Calculated properties

HfO8TiZr2 in I-42m, No. 121, uniaxial strain ∥ [100]: +1.5%
functional: DFT-PBEsol
electron effective mass m*: 2.83 m_e

CGe3 in P-4m2, No. 115
functional: DFT-PBEsol
ρ_calc: 5.672 g cm⁻³
mean NN distance: 2.159 Å
unit cell dimension a: 3.590 Å
unit-cell edge length c: 5.221 Å
C-site bond length averaged over the 4 nearest neighbours: 2.091 Å

wurtzite MgTe in P6_3mc, No. 186, +3% (10-10) biaxial strain
functional: DFT-PBEsol
hole conductivity effective mass (directional harmonic mean): 0.460 m_e

CGe2Si3 in Imm2, No. 44, +3% (001) biaxial strain
functional: SevenNet-l3i5 (machine-learned potential)
remark: doubtful: it relaxed to a cell whose proportions differ from the given one's by over 8%
V/N: 17.9 Å^3/atom

GeMnTe2 in Pmmm, No. 47
functional: rSCAN
magnetic moment: 0.00 μB per atom

Al3Co in P4/mmm, No. 123
functional: EAM (force field)
c44: 47.01 GPa
Poisson's ratio (Voigt–Reuss–Hill average): 0.310

SnZnSSe, sheet, -2% uniaxial strain in its plane, at right angles to a shortest lattice vector
functional: DFT-PBEsol
remark: doubtful
electron affinity χ: 4.69 eV

zinc-blende InN
functional: DFT (LDA)
shear modulus (VRH average): 52.80 GPa
modulus of elasticity (Hill average): 140.4 GPa
ΔE relative to the WZ phase: 11.41 meV atom⁻¹
Poisson's ratio (Voigt–Reuss–Hill average): 0.329
empirically estimated Vickers hardness: 7.973 GPa
longitudinal sound velocity vl (polycrystalline): 5.467 km s⁻¹
measured: InN (P63mc): Vickers hardness = 11.2 GPa

InLa2Ru6Si3 in Pmm2, No. 25, uniaxial strain ∥ [001]: +3%
functional: MACE-MPA-0 (machine-learned potential)
remark: doubtful: it relaxed to a cell whose proportions differ from the given one's by over 8%
elastic strain energy: 2.437 meV atom⁻¹
uniaxial stress (tension positive): 1.496 GPa

delta-MoN in P6_3mc, No. 186
functional: r²SCAN+D3(BJ)-ATM
remark: doubtful: the average over energy may be far from the value at the Fermi level itself, and can even change the other way
density of states N(E) averaged over approximately EF ± 0.4 eV: 0.364 states/eV per atom

Ga3InSSe3 in P3m1, No. 156
functional: PBE+D3(BJ)
remark: doubtful
one-third of the trace of the high-frequency dielectric tensor: 8.023
polarization-averaged long-wavelength refractive index: 2.832

CaHgSb in P-62m, No. 189
functional: DFT-PBE
remark: doubtful: it includes the strain energy of another functional's geometry
formation enthalpy: -0.63 eV atom⁻¹